First-principles data

Crystal  System  Functional  Remark  Mixing energy relative to isostructural WMoTe4 and WMoS4 sheets [meV/atom]
WMoTe3S  sheet  SevenNet-l3i5 (machine-learned potential)  -  46.07
WMoTeS3  sheet  LAK  doubtful: it includes the strain energy of another functional's geometry  32.20